Q: What does r²SCAN give for Pd₂LiP (No. 225)?
A: The magnetic moment per atom is 0.00 μB/atom.